## Au2Sb3 [R-3m]
r2SCAN results
V/N: 24.1 Å^3/atom

## La8GeAs3Se4 [R-3m]
r2SCAN+rVV10 results
Im ε_inter at ħω = 0.5 eV: 1.4
Im ε_inter at ħω = 0.75 eV: 0.60
Im ε_inter at ħω = 1 eV: 0.42
Im ε_inter at ħω = 1.25 eV: 1.4
Im ε_inter at ħω = 1.5 eV: 3.9
Im ε_inter at ħω = 2 eV: 3.6